First-principles data

Mn1 Rh1 Se2 [Pmm2, No. 25] / r²SCAN+rVV10 / worst-axis resistivity scaling figure of merit ρ0 × λ: 39.0 ×10⁻¹⁶ Ω m²
C6 Ta1 V5 [C2/m, No. 12] / DFT (r2SCAN) / worst-axis resistivity scaling figure of merit ρ0 × λ: 13.8 ×10⁻¹⁶ Ω m²
Ag1 Cl1 Cs4 I2 [P2/m, No. 10] / r²SCAN+rVV10 shifted to the HSE06 gap / long-wavelength refractive index: 1.83 / ion-clamped dielectric constant: 3.34 / refractive index at a wavelength of 589 nm: 1.98 / long-wavelength refractive-index anisotropy: 0.011 / birefringence at a wavelength of 589 nm: 0.061 / E_onset (direct absorption, α = 1/μm): 2.67 eV
NbGa2Al [I4/mmm] / DFT (r2SCAN) / mean Bader basin volume V_Bader of Nb: 17.9 Å³ / mean Bader basin volume V_Bader of Ga: 16.4 Å³ / mean Bader basin volume V_Bader of Al: 11.5 Å³
Ag1 As2 La2 O2 Pd1 [P-4m2, No. 115] / DFT (r2SCAN) (remark: metallic, and in good metals electrons carry most of the heat) / Pugh's ratio B/G: 2.33 / longitudinal wave speed cL: 4.24 km s⁻¹ / transverse elastic wave velocity vt: 2.22 km s⁻¹ / Debye velocity: 2.48 km s⁻¹ / Debye temperature TD: 276 K / amorphous limit of the lattice thermal conductivity: 0.68 W m-1 K-1
FeSc2TiO6 [P1] / r²SCAN+U / stiffness matrix element C11: 312 GPa / stiffness matrix element C12: 167 GPa / stiffness matrix element C13: 122 GPa / stiffness matrix element C22: 295 GPa / stiffness matrix element C23: 114 GPa / stiffness matrix element C33: 246 GPa
B1 Pt2 Sr1 [P6_222, No. 180] / DFT (r2SCAN) / R at λ = 450 nm: 47 % / R at λ = 550 nm: 46 % / R at λ = 633 nm: 53 % / R at λ = 650 nm: 54 %
Rh1 Ru5 V6 [C2/m, No. 12], 99Ru Mössbauer resonance / DFT (r2SCAN) / mean IS (vs. metallic Ru): 0.10 mm/s
In3 Te1 [Imma, No. 74] / r²SCAN+rVV10 / formation energy from the elements: -0.2 eV per atom
Ag1 In1 Mn2 S4 [I-42m, No. 121] / DFT (r2SCAN) / 4d-projected electron count per Ag site in the occupied bands: 9.8 / mean energy of the filled silver 4d states measured from the valence band edge: -2.74 eV / 3d-projected electron count per Mn site in the occupied bands: 5.3 / mean energy of the filled manganese 3d states measured from the valence band edge: -2.28 eV / 5s-projected electron count per In site in the occupied bands: 0.9 / mean energy of the filled indium 5s states measured from the valence band edge: -6.80 eV
Au4 Ga3 Sn1 Sr2 [P-4m2, No. 115] / DFT (r2SCAN) / cell volume per atom: 22 Å³ per atom
Sn1 Ti6 Zn1 [P-6m2, No. 187] / DFT (r2SCAN) / cell volume per atom: 17 Å³ per atom
Pd5CuAu4 [P4/mmm] / DFT (r2SCAN) / Pd 4d partial density of states at the Fermi level per eV per Pd atom: 0.61 / Cu 3d partial density of states at the Fermi level per eV per Cu atom: 0.30 / Au 5d partial density of states at the Fermi level per eV per Au atom: 0.13
Y2AgAl3 [Fmmm] / DFT (r2SCAN) / electric field gradient Vzz at Ag: 9.56 ×10²¹ V/m² / (Vxx − Vyy)/Vzz at the Ag site: 0.02
Cl2 O6 Se2 Sr3 [C2, No. 5] / DFT (r2SCAN) / E_above_hull: 0.0 meV per atom / cohesive energy: 4.58 eV per atom / crystal density: 4.00 g cm⁻³
Ga3 Ir1 Ni1 Rh1 Ti3 [P-6, No. 174] / DFT (r2SCAN) / 3d-projected electron count per Ti site in the occupied bands: 2.8 / band center ε_3d − EF of occupied Ti states: -2.24 eV / 3d-projected electron count per Ni site in the occupied bands: 8.8 / band center ε_3d − EF of occupied Ni states: -2.23 eV / 4d-projected electron count per Rh site in the occupied bands: 8.3 / band center ε_4d − EF of occupied Rh states: -3.20 eV